First-principles data

ZrVCSi in P-3m1, No. 164 by HISS → density of states within about 0.2 eV of the Fermi energy 0.272 states/eV per atom
FePd4Au in Pmmm by HSE06 → theoretical band gap 0.00 eV
alpha-KrF2 in I4/mmm, at 6 GPa by rVV10 (remark: without LO-TO splitting) → ω_max(Γ) 477 cm-1
Ga6PAs5 in P-4m2, No. 115 by PBEsol (remark: doubtful) → c-axis lattice thermal conductivity at room temperature 21.70 W/m-K
ScSnIO6 in P312, No. 149, biaxially strained by +2.4% in the (0001) plane by BLYP (remark: doubtful) → mean electronic dielectric constant ε_∞ 5.382, polarization-averaged long-wavelength refractive index 2.320
Pb5SnTe6 in C2/m, No. 12 by B3LYP → theoretical direct gap E_g,dir 1.439 eV
orthorhombic CaCl2 in Pnnm, No. 58 by r2SCAN → θ_D from elastic constants 271.8 K
AuBPAs in Pmm2, No. 25 by PBEsol → volume 16.1 Å3/atom
reidite-type HfSiO4, biaxially strained by -2.4% in the (110) plane by r2SCAN → lowest ω_opt(Γ) (< 0 if imaginary) 152.5 cm-1, mean electronic dielectric constant ε_∞ 4.026, polarization-averaged long-wavelength refractive index 2.006; vs experimental value: unstrained HfSiO4 (phase not stated): electronic permittivity 3.8
γ′-Ni3Al, under biaxial strain of +3.6% in the (110) plane, other dimensions fixed by EAM (force field) (remark: without LO-TO splitting) → ω_max(Γ) 359 cm-1
CrFe2Pd2 in I4/mmm, No. 139 by HISS (remark: doubtful: the cell isn't fully relaxed) → volume 15.4 Å3/atom
Y3Pt2Ga in P4/mmm by PBEsol (remark: without LO-TO splitting) → ω_max(Γ) 193 cm-1
MnNi5 in Cmmm, No. 65 by MACE-MPA-0 (machine-learned potential) → volume 11.3 Å3/atom
SrS3 in Pc by HSE06 → theoretical band gap 2.27 eV
ordered BaSn0.5Ge0.5 in Amm2, No. 38, biaxially strained by +2.25% in the (001) plane by r2SCAN → cell length a 4.616 Å, lattice parameter b 5.372 Å, lattice parameter c 12.16 Å, mass density 5.132 g/cm³, nearest-neighbor distance averaged over all atoms 3.221 Å, minimum first-shell distance around Ge 2.857 Å
VMo in Fd-3m, No. 227 by HSE06 (remark: without LO-TO splitting) → ω_max(Γ) 311 cm-1